Simulation summary

compound & symmetry & system & functional & remark & result \\
\hline
Sc$_{4}$SnBiN$_{2}$ & P$\bar{6}$m2 & neutral Bi antisite on the Sn site (Bi$_{\mathrm{Sn}}$), relative to the pure elements, supercell of 32 atoms & SevenNet-l3i5 (machine-learned potential) & - & E$_{f}$ 0.34 eV \\
Zr$_{3}$Pd$_{4}$ & R$\bar{3}$ & Ni at the Pd position (Ni$_{\mathrm{Pd}}$) (site 2 of 3), 1 in every 16 substituted & PBEsol & - & D(E) averaged from about 0.4 eV below to about 0.4 eV above E$_{F}$ 0.805 states/eV per atom \\
Y$_{3}$CuGeS$_{7}$ & P6$_{3}$ & Cl at the S position (Cl$_{\mathrm{S}}$) (site 2 of 3), 1 in every 28 substituted & HSE06 & - & ΔE$_{sub}$ 0.79 eV \\
BaIrRhP2 & I-4m2 & (100) surface, 7.8 Å film & r2SCAN+SOC & doubtful: the cells may differ in a second way, such as a distortion that only some of them made, so their differences needn't come from the stated change & electron work function 3.83 eV \\
(110)-oriented Y$_{3}$Cu$_{4}$Zn$_{2}$ surface & C2/m & 11.6 Å thick layer & PET-MAD-S 1.6 (machine-learned potential) & - & surface energy σ 1.31 J/m2 \\
Na$_{2}$Li$_{3}$RuO$_{4}$ & C2 & - & SevenNet-0 (machine-learned potential) & - & cell volume per atom 12.0 A^3/atom \\
hexagonal CsVCl$_{3}$ & P6$_{3}$/mmc & - & mBEEF & not the ground state; doubtful: it includes the strain energy of another functional's geometry & formation enthalpy -2.02 eV/atom \\
NbO & Pm$\bar{3}$m & P at the O position (P$_{\mathrm{O}}$), doped with 8.33% phosphorus & HSE06 & - & D(E) averaged from about 0.4 eV below to about 0.4 eV above E$_{F}$ 0.243 states/eV per atom \\
(010)-oriented LaSb$_{2}$ surface & P2$_{1}$/c & 3.6 Å thick layer & HISS & doubtful: it includes the strain energy of another functional's geometry & surface energy σ 0.69 J/m2 \\
(10$\bar{1}$0)-oriented Y$_{3}$NiCu$_{2}$Al$_{3}$ surface & P$\bar{6}$2m & 6.0 Å thick layer & PBEsol & - & surface energy σ 1.54 J/m2 \\
La$_{6}$Ru$_{2}$Zn & C2/m & - & PBEsol & without LO-TO splitting & highest-frequency Γ mode without LO–TO splitting 160 cm^-1 \\
Ag$_{2}$CrO$_{2}$ & - & (10$\bar{1}$0)-oriented film, thickness: approx. 10 Å & vdW-DF-cx & - & electron work function 4.43 eV \\
Sc$_{2}$Pt$_{4}$SiGe & Amm2 & - & r2SCAN & - & cell volume per atom 16.2 A^3/atom \\
Ag2CdSiS3Te & Cm & Br substituting for Te, 1 in 4 & r2SCANh & - & computed largest gap near E$_{F}$ 1.088 eV; computed energy of the lowest unoccupied state relative to the highest occupied state 0.000 eV \\
TaS$_{2}$H & R3m & - & SCAN & doubtful & electron effective mass m* 0.65 m_0 \\
ZrTi$_{3}$Co$_{4}$Ni$_{4}$Zn$_{4}$ & I222 & - & r2SCAN & - & ρ$_{calc}$ 8.051 g cm⁻³; average nearest-neighbor distance 2.503 Å; unit cell dimension a 5.598 Å; lattice parameter b 6.358 Å; length of lattice vector c 11.21 Å; mean Ti–neighbor distance (12 nearest neighbors) 2.613 Å \\